| formula | symmetry | system | method | remark | result |
|---|---|---|---|---|---|
| MgZnO2 (Pmc2₁) with 12.5% Mo substitution for Zn (2.6×10²¹ cm⁻³) | - | ordered alloy, periodic neutral dopants, undoped r2SCAN lattice, site symmetry m, no SOC | LAK on r2SCAN geometries | not checked against measurements; the host is distorted throughout the cell; another form is close in energy, and other methods may prefer it | calculated gap between the doped cell's filled and empty bands (at the sampled k-points) 1.547 eV |
| 5-atom Nb cluster on clean W2N(001) in the tetragonal β-Mo2N structure type | - | - | GGA-PBEsol | the surface is metastable, as it has a lower form; the same calculation in r2SCAN+rVV10 missed its lab check; reactions weren't searched for, so a lower one may exist | energy of a form that breaks surface bonds, relative to the lowest intact form -0.73 eV |
| Ir substituted at the Ta position in non-crystalline Ta50N32O18 | - | average over sites | PBEsol on r2SCAN geometries | not checked against measurements; a learned potential made the glass; only 2 sites gave a value; sites were chosen for an easy hop of the host's atom | binding energy to a neighbouring Ta vacancy (positive if they attract) -0.20 eV |
| the reaction Ta((CH3)3CN)* → Ta* + (CH3)3CN* on Al-terminated Al3Ta(110) precovered with 17.2 Al per nm² | - | 1.4 nm² cell | r2SCAN+rVV10//rev-vdW-DF2 | this method puts whole depositions too far uphill; the surface itself rearranges; the layer rearranges into a higher form than its reference, and a lower one may exist; an adsorbed state may be short-lived | reaction energy (each species adsorbed separately) 0.16 eV |
| zinc-blende AlAs | F-43m | O on As's site next to interstitial H, charge +2, atom: Al with 1 O at 1.93 Å and 3 As at 2.42 to 2.52 Å, 1.9 Å from the defect | r2SCAN ΔSCF | such values missed their lab check, which had only other elements; one k-point can split like atoms by about 0.3 eV | core-level Al 2p binding-energy shift (relative to the perfect crystal) 1.38 eV; initial-state part of the Al 2p shift (relative to the perfect crystal) 1.18 eV; final-state (screening) part of the Al 2p shift (relative to the perfect crystal) 0.20 eV |
| Ru(0001)-(1×1)-H with H in all fcc hollows | - | In atom (bonded to 3 Cl, and to Ru of the surface) of intact adsorbed InCl3, adsorption density 0.99 nm⁻² | RPBE ΔSCF on r2SCAN+rVV10 geometries | not checked against measurements | core-level In 3d5/2 binding-energy shift (relative to In bonded to 3 Cl in gaseous InCl3, after adding the adsorbate-free surface's work function) -4.17 eV |
| gas-phase dissociative ionization e⁻ + NiF(iPr-amd) → NiF + iPr-amd⁺ (rearranged) + 2 e⁻ | - | iPr-amd: N,N'-diisopropylacetamidinato | ωB97M-V//ωB97X-D3(BJ) | not checked against measurements | thermochemical threshold energy at 0 K 9.35 eV |
| Al(111) (clean surface) | - | ordered monolayer of the carboxylic acid C13H23F3O2 (R-COOH → RCOO* + ½ H2, R = 12,12,12-trifluorododecyl), 1-molecule cell, 3.63 molecules/nm² | BEEF-vdW on rev-vdW-DF2 geometries | this kind of calculation missed its lab check; such changes were mostly too negative; a thicker slab binds a little more weakly | change in work function on coating -0.28 eV |
| the aqueous reaction H2O2 + Si(OH)3(OGeF3) → GeF3(OOH) + Si(OH)4 | - | undissociated molecules at 1 mol/L in pure water, no explicit solvent | DLPNO-CCSD(T)/CBS//B3LYP-D4 plus ωB97M-V/SMD solvation | checked against only a few measurements | Gibbs energy of reaction at 25 °C 25.0 kJ/mol |
| SiO2(101) (α-cristobalite, 4.9 single silanols/nm²) | - | reaction Sn-O-H* + InMe3 → Sn-O-InMe2* + CH4 (next cycle's ligand exchange; following O-H* + SnCl4 → O-SnCl3* + HCl and then O-SnCl3* + H2O → O-SnCl2(OH)* + HCl and then O-SnCl2(OH)* + H2O → O-SnCl(OH)2* + HCl and then O-SnCl(OH)2* + H2O → O-Sn(OH)3* + HCl; the grafted Sn is bonded to one O and one OH of the surface), slab area 1.63 nm² per cell | RPBE//r2SCAN+rVV10 | r2SCAN+rVV10 missed its lab check on barriers; other bonds change too; the starting surface has a lower form | activation barrier (from the adsorbed state) 0.49 eV; transition-state energy (relative to the separated reactants) 0.65 eV; reverse barrier (from the adsorbed products) 1.69 eV; overall barrier (largest rise from any state to a later one, desorption included) 0.65 eV |
| reaction [TiO(H2O)5]²⁺ + C10H16N2O8 ⇌ [Ti(C10H14N2O8)(H2O)2]²⁺ + 4 H2O in aqueous solution | - | ligand, in any protonation state: ethylenediaminetetraacetate | ωB97M-V/SMD//B3LYP-D4 with 12 explicit outer waters | not checked against measurements, and ωB97M-V/SMD's mean absolute error on binding constants is 2.5 log units; a species often fell apart among outer waters | log10 of the equilibrium constant at 25 °C 4.2; standard Gibbs energy of reaction at 25 °C -23.7 kJ/mol |
| one Si atom on ML h-BN (freestanding, no defects) | - | - | transition-state theory on r2SCAN+rVV10 | not checked against measurements; bonds of the sheet break open; the atom probably desorbs more easily than it passes; assumes that the spin changes freely; rough, by a factor of ten or more; no tunnelling | log10 of the rate of crossing the barrier through the sheet in s⁻¹ (from where it lands, 25 °C) -81.5; log10 of the prefactor for crossing the barrier through the sheet in s⁻¹ (from where it lands, 25 °C) 11.0; log10 of the rate of crossing the barrier through the sheet in s⁻¹ (from where it lands, 400 °C) -29.8; log10 of the prefactor for crossing the barrier through the sheet in s⁻¹ (from where it lands, 400 °C) 11.2 |
| diniobium nitride | P-31m, trigonal | Cl diffusing interstitially, host N pushed off its site and replaced by Cl in the relaxed initial state | PBEsol on rescaled r2SCAN geometries | not checked against measurements; the lowest interstitial has a host atom off its site, which may take a high barrier to reach; in the undisturbed crystal it would dissolve less, bind to vacancies more strongly and perhaps move faster; the small cell strains the saddle, raising its energy; reaching this path from the most stable site may cost more | migration barrier for diffusion within the (001) plane (without zero-point energy) 1.26 eV; migration barrier for diffusion within the (001) plane (with zero-point energy from r2SCAN) 1.24 eV |
| reaction Ni(iPr-amd)2* → Ni(iPr-amd)* + iPr-amd* on Al/Ni-terminated NiAl(110) precovered with 0.6 iPr-amd per nm² | - | 1.64 nm² cell, iPr-amd: N,N'-diisopropylacetamidinate | RPBE//rev-vdW-DF2 | the layer rearranges into a higher form than its reference, and a lower one may exist; the barrier may be far too high, as the path may not begin at the reactant's lowest pose; the barrier may be far too high, as the top wasn't joined to the reactant; no saddle, as the path falls straight to the products; the reactant is unbound in this method, so this means little | energy of the proposed path's top above the adsorbed reactant 1.07 eV |
| N-adsorbed Mo(211) (θ = 12.4 N/nm², initially adsorbate-free surface) | - | 0.97 nm^2 surface supercell | r2SCAN+rVV10 | a rebuilt layer, which a real surface needn't reach; r2SCAN+rVV10's magnetism here may be an artefact; this method missed its lab check on level shifts | work function 4.93 eV; change in work function from the unmodified surface 0.73 eV |
| Ru2Al3 | I4/mmm | Li migration by the vacancy mechanism, on Al's site, paired with a vacancy of Al | optB86b-vdW on r2SCAN geometries | not checked against measurements | solute-vacancy binding energy (positive if they attract) -0.10 eV |